Calculated properties

Formula; Symmetry; System; Functional; Remark; Substitution energy [eV]
MoAl4; Cm; Pt substituting for Al (site 4 of 7), 1 in 24; MACE-MPA-0 (machine-learned potential); -; -1.41
SnSb2Te4; R-3m; Hf substituting for Sn, 1 in 4; r2SCAN+rVV10; doubtful; -0.23
MgPt7Sb2P2; C2/m; Bi atom occupying a Sb lattice site (Bi_Sb), 1 in every 8 substituted; MS-PBEl; doubtful: it includes the strain energy of another functional's geometry; 0.40
Y5P4Sb; R-3m; Si atom occupying a P lattice site (Si_P) (site 1 of 2), 1 in every 12 substituted; DFT-HSE06; -; 2.76
barium palladium zinc germanide (Ba2PdZn4Ge3); C222; In atom occupying a Zn lattice site (In_Zn) (site 1 of 3), 1 in every 12 substituted; TM; doubtful: it includes the strain energy of another functional's geometry; 0.04
hafnium tin oxide (Hf3SnO8); P2; Zr atom occupying a Hf lattice site (Zr_Hf) (site 1 of 3), 1 in every 6 substituted; DFT-r2SCAN; doubtful; 0.21
Sr2NiSi3; Pmm2; Cu substituting for Ni, 1 in 4; MACE-MPA-0 (machine-learned potential); -; 0.18
tau-MnAl; P4/mmm; Ag atom occupying a Mn lattice site (Ag_Mn), 1 in every 16 substituted; PET-OMat-S (machine-learned potential); -; 0.99
MgAl2TiO6; R3; P substituting for O (site 1 of 2), 1 in 24; DFT-r2SCAN; -; 9.02
A15 Nb3Al; Pm-3n; Au substituting for Nb, 1 in 24; MS-B86bl; doubtful: it includes the strain energy of another functional's geometry; -0.84
stannite-type Cu2CdSnSe4; -; Ge atom occupying a Sn lattice site (Ge_Sn), 1 in every 4 substituted; r2SCAN+D3(BJ)-ATM; -; 0.33
NbMo3S4Se4; Pmm2; Te atom occupying a Se lattice site (Te_Se) (next to 3 Mo), 1 in every 8 substituted; rVV10; -; 0.62
A15 V3Sn; -; Cr atom occupying a Sn lattice site (Cr_Sn), 1 in every 8 substituted; AM05; doubtful: it includes the strain energy of another functional's geometry; 0.27
NbVCu2Ge4; P4mm; Mo substituting for V, 1 in 4; PET-OMAD-S (machine-learned potential); -; 0.20
lead selenide (PbSe2); I4/mcm; Ti atom occupying a Pb lattice site (Ti_Pb), 1 in every 8 substituted; rMS-RPBEl; -; -0.37
copper cobalt nickel sulfide (CuCo3Ni2S8); R3m; Mn atom occupying a Ni lattice site (Mn_Ni) (4-fold site), 1 in every 4 substituted; DFT-PBEsol; -; 0.15